First-principles data

With HSE06 hybrid DFT, we obtain for an O vacancy (charge +1; the missing O was bonded to 1 Ga and 3 Zn; nearest metals Ga at 1.6 Å, Zn at 2.0 Å, Zn at 2.2 Å, Zn at 2.3 Å and Zn at 3.2 Å) in a-GaZnO (Ga:Zn = 1:2) (remark: not checked against measurements; a learned potential made the glass) an energy relative to the mean of the two neighbouring charge states (positive if this form is never stable) of 0.54 eV.
Calculations on CO on TiN(111) covered by a full layer of O at the positions the next N atoms would take (molecular adsorption, coverage 1.08 nm⁻²) with r2SCAN+rVV10 (remark: an idealized termination) yield a shortest nonbonded distance from adsorbate C to surface Ti of 3.78 Å and a largest change in C-O bond length on adsorption of 0.000 Å.
With r2SCAN+rVV10, we obtain for Mg-Sn co-doped wurtzite AlN with 16.7% Mg and 16.7% Sn on the cation sites (unstressed single-domain crystal, disorder represented by a single Al32Mg8Sn8N48 quasirandom cell) (remark: not checked against measurements) an elastic constant C11 of 330 GPa, an elastic constant C12 of 125 GPa, an elastic constant C13 of 100 GPa, an elastic constant C33 of 309 GPa and an elastic constant C44 of 96 GPa.
Calculations on the etch step (*Si)2(*SiF)Si• + Cl2(g) → (*Si)2(*SiF)SiCl + Cl(g) (the dangling bond taking Cl from Cl2) on Si(100)-(2×1), with one F on each dimer atom (1.18 nm² cell) with rev-vdW-DF2//r2SCAN+rVV10 (remark: not checked against measurements; other bonds change too; without the halogen atom's spin-orbit coupling) yield a reaction energy (from the separated reactants to the separated products) of -1.35 eV.
Calculations on ZrO2 (polar orthorhombic Pca2₁) doped with Gd on 6.25% of the cation sublattice and charge-balanced by vacancies on 1.56% of O sites (coherent with the (001) plane of the polar phase at +1% biaxial strain, in its own most stable orientation, one SQS supercell (Zr30Gd2O63)) with r2SCAN+rVV10 (remark: not checked against measurements; 4f levels left out) yield a theoretical band gap (counting any defect levels) of 3.93 eV.
With LAK on r2SCAN geometries, we obtain for a Zn atom (bonded to 5 O at 2.01 to 2.27 Å) in amorphous In-Ga-Zn-O (In:Ga:Zn = 2:1:2) (pristine, quenched model 1) (remark: such values missed their lab check; a learned potential made the glass) a quadrupole coupling C_Q of ⁶⁷Zn of -14.1 MHz.
Calculations on a Zn atom (bonded to 4 O at 1.91 to 2.04 Å) in amorphous In-Ga-Zn-O (In:Ga:Zn = 1:1:2) (pristine, quenched model 6) with r2SCAN with semicore states (remark: such values missed their lab check; a learned potential made the glass) yield a quadrupole coupling C_Q of ⁶⁷Zn of -19.3 MHz.
Calculations on a ferroelectric Pca2_1 Hf0.5Zr0.5O2(111) film sandwiched between Ru(0001) electrodes under short-circuit conditions (6 cation planes thick, ordered alloy, hcp Ru strained to fit the film, abrupt single-domain model, polarization counted from cubic fluorite, with Al in place of all the outermost cations and 1/2 O removed for each outermost cation at its top interface, polarized toward the top interface, at the interface that the polarization points toward) with r2SCAN+rVV10 (remark: not checked against measurements) yield an areal density of contacts from the film's O to the electrode's Ru of 8.8 per nm², a shortest length of contacts from the film's O to the electrode's Ru of 2.03 Å, a mean length of contacts from the film's O to the electrode's Ru of 2.15 Å, an areal density of contacts from the film's Al to the electrode's Ru of 24.3 per nm², a shortest length of contacts from the film's Al to the electrode's Ru of 2.58 Å and a mean length of contacts from the film's Al to the electrode's Ru of 2.88 Å.